First-principles data

* (0001) surface of fluorinated α-Al<sub>2</sub>O<sub>3</sub>, 15.3 F atoms/nm², ligand transfer F* + CCl4 → Cl* + CFCl3, which hands Cl to a top Al atom (originally bonded to 3 O and 3 F), periodic surface cell, 1.37 nm² in area: RPBE//r²SCAN+rVV10 (remark: r2SCAN+rVV10 missed its lab check on barriers; a lower path may exist; a surface atom is also pulled from its site) activation barrier relative to the adsorbed state 2.27 eV, TS energy relative to separated reactants 2.45 eV
* gas-phase dissociative ionization e⁻ + PtMe → Pt + CH3⁺ + 2 e⁻: CCSD(T)//ωB97X-D3(BJ) (remark: not checked against measurements; a ground state's spin is unsure) 0 K thermochemical threshold energy 12.78 eV
* L12 Al<sub>3</sub>Sc Σ5 (310)[001] STGB containing Ru substituted for Sc, number of solute atoms per unit GB area = 0.95 nm⁻²: GGA-PBEsol (remark: not checked against measurements) most-stable-site segregation energy, bulk Al<sub>3</sub>Sc same-site reference, negative when bound -0.97 eV
* rocksalt-structured Al<sub>0.67</sub>Sc<sub>0.33</sub>N with 8.33% of its cation sites taken by Mg and 8.33% by Ti, zero stress, one Al<sub>24</sub>Sc<sub>16</sub>Ti<sub>4</sub>Mg<sub>4</sub>N<sub>48</sub> special quasirandom structure (SQS): r²SCAN+rVV10 (remark: this method missed its lab check) ΔE relative to wurtzite 0.4 meV per formula unit
* InGaZnO<sub>4</sub> (R3m) with [Sn_Ga] = 4.9×10²⁰ cm⁻³ (4% of all Ga sites), periodically doped crystal, Ga and Zn segregated by layer, neutral dopants, cell held at the pristine r2SCAN size and shape, no spin-orbit interaction: r²SCAN (remark: the same calculation in HSE06 missed its lab check) c-axis optical effective mass of the undoped host at the same electron density in the rigid-band approximation 0.355 mₑ, Drude effective mass transverse to the c axis of the dopant-free host with the same number of electrons in rigid bands 0.354 mₑ
* additional Sr atom in organosilicate glass (SiCOH) with a 25% fraction of CH<sub>2</sub> bridging groups, averaged over the lowest-energy site in each cell: DD-PBE0 on r²SCAN geometries (remark: not checked against measurements; the glass is a bond-switching model) ε(2+/0) − E<sub>v</sub> 5.38 eV
* Si-doped wurtzite Al<sub>0.75</sub>Sc<sub>0.25</sub>N with Si on 18.8% of cation sites and charge-compensating vacancies on 6.25% of cation sites, σ = 0, monodomain, single SQS configuration, Al<sub>24</sub>Sc<sub>12</sub>Si<sub>9</sub>N<sub>48</sub>: r²SCAN+rVV10 e33^clamped-ion -0.41 C/m², internal-strain contribution to the piezoelectric constant e33 3.14 C/m², clamped-ion C33 400 GPa
* MoNCl* + H* → MoN* + HCl* on the Mo/N-terminated β-Mo<sub>2</sub>N(001) surface: r²SCAN+rVV10//rev-vdW-DF2 (remark: this method puts whole depositions too far uphill) energy of reaction with all species adsorbed separately 2.80 eV
* a parallel bilayer of CdI2-type PbCl2 on InSe in AbbA CaB stacking, sites lettered from the bottom, anions in capitals, strained to a common lattice: LDA (remark: not checked against measurements) valence band maximum with respect to the top-surface vacuum level -6.004 eV, E<sub>CBM</sub> − E<sub>vac</sub> (top side) -4.666 eV
* amorphous In-Zn oxide (In:Zn = 5:1), O atom (bonded to 2 In and 1 Zn at 1.95 to 2.13 Å), defect-free, quenched sample 2: r²SCAN (remark: such values missed their lab check; a learned potential made the glass) C_Q(¹⁷O) -3.68 MHz, EFG tensor asymmetry 0.83
* wurtzite zinc monoxide, carbon substitutional on oxygen: r²SCAN with HSE06 band edges (remark: an unsure finite-size correction) E<sub>ZPL</sub> (electron capture, initial charge +3) 1.28 eV, relaxation energy for electron capture in charge state +3 1.05 eV, mean phonon energy E<sub>ph</sub> for capture of an electron by the +3 charge state 40 meV, S (Huang–Rhys, lower bound) for e⁻ capture at q = +3 26.1, classical barrier height E<sub>b</sub> for radiationless electron capture at defect charge +3 0.01 eV
* ethanethiol adsorbed on clean Cu(100), molecular adsorption, coverage 0.99 nm⁻²: r²SCAN+rVV10 adsorption-induced deformation energy of the surface 0.09 eV, deformation energy of the adsorbate 0.02 eV, adsorbate-surface interaction energy E<sub>int</sub> at the adsorbed geometry -1.19 eV, nonlocal correlation contribution to the adsorption energy (dispersion) -0.34 eV
* clean Si(111)-2×2 with adatoms, band of the antisymmetric deformation of SiH3 bonded to Si (2 modes per cell) at the reacting site after the step SiH4(g) → SiH3* + H* (at an adatom and the nearest rest atom (bare Si and bare Si)), computational cell 1.5 nm² in area: r²SCAN+rVV10 (remark: not checked against measurements; this method's intensities are noisy on Si and Ge, and weak ones by twofold or more; the product may have lower forms) IR intensity per cell from the dynamic dipole normal to the surface 0.6 km/mol
* Ti-doped (10-11)[1-210] symmetric tilt GB in hcp Ru, A = 0.66 nm² per solute: GGA-PBEsol (remark: only its sign in r2SCAN was checked against measurements) ΔW<sub>sep</sub> per solute atom (Rice-Wang), solute at the most stable site of either fracture surface, negative for embrittlement -0.25 eV
* gaseous SiCpF2⁺, singlet, rearranged, cation of: (cyclopentadienyl)difluorosilicon: ωB97X-D3(BJ) Hirshfeld charge on Si 0.71 e, Hirshfeld charge on each F atom -0.12 e
* alpha-hafnium metal: r²SCAN + Boltzmann transport with electron-phonon scattering phonon-limited electrical resistivity along a at 295 K 27.6 μΩ-cm, phonon-limited electrical resistivity along c at 295 K 26.1 μΩ-cm, 295 K lattice-scattering resistivity ρ<sub>ph</sub> (harmonic mean over the three principal axes) 27.1 μΩ-cm, electron mean free path at 295 K, ρλ/ρ<sub>ph</sub> 5.21 nm
* freestanding (001)-oriented monoclinic ZrO<sub>2</sub> (P21/c) thin film with a thickness of 6 cation layers, 2 N substituted for 3 O, 1× per 27 Å² surface cell on each side: HSE06 on r²SCAN+rVV10 geometries (remark: not checked against measurements; the k-mesh can miss a band edge) mean electron affinity χ of the two faces, referenced to the bulk conduction band minimum 3.40 eV
* free pair of neutral boron and thallium atoms, lowest state found, classical two-body scattering using the repulsive portion of V(R), COM collision energy: scalar-relativistic ωB97M-V (remark: not checked against measurements) momentum-transfer cross section at 100 eV 2.81 Å², momentum-transfer cross section at 300 eV 1.63 Å², momentum-transfer cross section at 1000 eV 0.787 Å², momentum-transfer cross section at 3000 eV 0.354 Å²
* amorphous InGaZnO<sub>4</sub> cooled from the melt at 270 K/ps, 12 non-hydroxyl O atoms (those within 4 Å of the defect) at interstitial H (charge +1; as a hydroxyl; nearest metals Ga at 2.4 Å, Zn at 2.6 Å, Ga at 2.6 Å, In at 2.7 Å and In at 2.7 Å): r²SCAN (remark: not checked against measurements; a learned potential made the glass; without the cell's charged background, about 0.2 eV higher per unit of positive charge) mean O 1s ΔBE (initial state, same atoms, defective minus defect-free) 0.11 eV
* free pair of neutral technetium and tin atoms, lowest-energy electronic solution found, head-on encounter, energy as E<sub>CM</sub>: scalar-relativistic Hartree-Fock (remark: not checked against measurements) r<sub>min</sub> at 1000 eV 0.705 Å, r<sub>min</sub> at 3000 eV 0.505 Å
* wurtzite Al0.75Sc0.25N with Gd on 2.08% of the cation sites, stress-free, one quasi-random Al35Sc12GdN48 cell: HSE06 (remark: this method missed its lab check; 4f levels left out) theoretical E<sub>g</sub> (counting any defect levels) 4.77 eV
* gaseous CHClBr, name: bromochloromethyl radical: B2GP-PLYP-D3(BJ)//ωB97X-D3(BJ) adiabatic ionization energy 8.13 eV
* α-quartz SiO2 [P3221], As on Si's site next to Hf on Si's site, charge +1, atom: Hf with 4 O at 1.90 to 1.99 Å, part of the defect: HSE06 ΔSCF on r²SCAN geometries (remark: such values missed their lab check, which had only other elements; the frozen core may make Hf's shifts 10 to 20% too large) ΔE<sub>B</sub>(Hf 4f) relative to Hf_Si (q = 0) 1.16 eV
* gas-phase reaction Rh(allyl)(cod) → Rh(allyl) + cod, cod: 1,5-cyclooctadiene: CCSD(T)//PBE0-D3(BJ) (remark: not checked against measurements) bond dissociation energy at 298 K (as an enthalpy) 300.8 kJ mol⁻¹
* free pair of neutral silicon and ruthenium atoms, most stable electronic state found, E = 0 for the dissociated atoms: scalar-relativistic PBE0 (remark: not checked against measurements) interaction energy at a separation of 1.8 Å -2.391 eV, interaction energy at a separation of 2 Å -3.532 eV
* pristine RuAl (110) facet, surface Ru atom (bonded to 6 Al and 4 Ru, and to F of the adsorbate; level with the adsorbate-free surface's top heavy atom) beside adsorbed atomic F, coverage 1.00 × 10¹⁴ cm⁻²: r²SCAN ΔSCF on r²SCAN+rVV10 geometries (remark: its lab check passed, but had no case like this; its calibration, in a metal, may not carry over) Ru 3d5/2 core-level binding energy relative to E<sub>F</sub> (calibrated against one experimental peak) 278.52 eV
* an isolated pair of neutral Co and Sb atoms, lowest electronic state found, relative to the separate atoms: scalar-relativistic PBE0 (remark: not checked against measurements) interaction energy at a separation of 2.2 Å -1.350 eV
* gas-phase reaction CF2CCHC(CF2)OH → CF2CCHC(CF2)O + H: ωB97M-V//PBE0-D3(BJ) reaction enthalpy at 298 K 335.9 kJ mol⁻¹
* amorphous In-Ga oxide (In:Ga = 1:1), O atom (bonded to 2 In and 2 Ga; 2.48 Å from the defect) at an O vacancy (charge +2; the missing O was bonded to 1 In and 2 Ga; nearest metals Ga at 2.3 Å, Ga at 2.3 Å, Ga at 2.6 Å, Ga at 2.8 Å and In at 3.1 Å): HSE06 on r²SCAN geometries (remark: such values missed their lab check; a learned potential made the glass) C_Q(¹⁷O) 4.42 MHz
* cleavage of the TaCl<sub>2</sub>I–Cl bond in gas-phase TaCl<sub>3</sub>I: PBE0-D3(BJ)//ωB97X-D3(BJ) (remark: not checked against measurements; a ground state's spin is unsure) BDE at 0 K 4.44 eV
* amorphous In-Ga-Zn oxide (In:Ga:Zn = 1:3:6), O atom (neighbours Ga at 1.86 Å (which has 4 O), Ga at 1.86 Å (4 O), Zn at 2.06 Å (4 O); 2.3 Å from the defect) at an O vacancy (charge +2; the missing O was bonded to 1 In, 1 Ga and 1 Zn; nearest metals Ga at 2.3 Å, Zn at 2.4 Å, In at 2.5 Å, Ga at 2.7 Å and Zn at 3.2 Å), 1 eV broadening, energy scale calibrated to ZnO's measured peak: LAK with a full core hole on r²SCAN geometries (remark: such values missed their lab check; a learned potential made the glass) O K-edge onset energy (σ = 0.25 Mb) 531.80 eV, intensity-weighted mean energy of the O K-edge absorption (528–548 eV) 538.69 eV, position of the 1st of 2 absorption peaks at the O K edge 534.0 eV, O K-edge NEXAFS peak energy (2nd peak out of 2) 542.0 eV
* SrTiO<sub>3</sub>–LaScO<sub>3</sub> perovskite superlattice with (111) orientation, alternating layers 3 and 1 cation planes thick, mechanically free: HSE06 on r²SCAN+rVV10 geometries (remark: not checked against measurements) energy measured from the phase-separated perovskites 0.75 SrTiO<sub>3</sub> + 0.25 LaScO<sub>3</sub> 25.3 meV per formula unit